Computed values

Crystal & Symmetry & Theory & ρ_calc [g cm⁻³] & DOS(E_F) [per eV per atom] \\
\hline
Rb2Cr3O6 & P-31m, No. 162 & PBE+U & 4.52 & 0.25 \\